Computed values

With r²SCAN + T-matrix and Boltzmann transport, we obtain for a Si-for-In substitution in zinc blende indium(III) arsenide (+1 charge state, 1 × 10²⁰ defects per cm³, excluding phonon scattering by free carriers) (remark: this method missed its lab check on dopants that give free carriers; the defect's scattering is probably a little low; the host's gap nearly or wholly closes in this functional) a lattice thermal conductivity κ_L at 300 K for a boundary mean free path of 20 nm of 2.80 W/(m K), a lattice thermal conductivity κ_L at 300 K for a boundary mean free path of 100 nm of 5.73 W/(m K) and a lattice thermal conductivity κ_L at 300 K for a boundary mean free path of 1000 nm of 11.3 W/(m K).